First-principles data

RhPtNiAl3 in P3m1, -1.5% biaxial strain in the (0001) plane / r²SCAN / volume: 13 Å³ per atom
Ti2Ga3B in Imm2 / PET-OMat-S (machine-learned potential) / volume: 14 Å³ per atom
Cd1 Mg1 S1 Se1 in #156 / PBEsol+D3(BJ) / volume: 25 Å³ per atom
NbTi3Si4 in Pmm2 / PBEsol / volume: 15 Å³ per atom
Al2 As2 In3 P3 in #44 / PBEsol / volume: 24 Å³ per atom
Rb2CaThTe4 in P2/m / PBEsol / volume: 38 Å³ per atom
LiAlSe2 in I-42d / LDA / volume: 22 Å³ per atom
Be2 Hg1 S1 Se2 in #36 / PBEsol / volume: 19 Å³ per atom
Au5 Pt3 in #123 / r²SCAN / volume: 17 Å³ per atom
Cs3 Se1 Ta1 Te3 in #160 / LDA / volume: 42 Å³ per atom
Co1 Ru7 in #225 / PBEsol / volume: 13 Å³ per atom
Mg2Sc2Cd3Zn in P-4m2 / rev-vdW-DF2 / volume: 20 Å³ per atom
In3 Pd1 Pt2 Zn3 Zr3 in #44, at p = 20 GPa / vdW-DF2 / volume: 17 Å³ per atom
N3 Ti2 W2 in #139 / HSE06 / volume: 11 Å³ per atom
CdTiSeO6 in P312 / HSE06 / volume: 12 Å³ per atom
Ag1 Rh4 Ti5 in #123 / LDA / volume: 15 Å³ per atom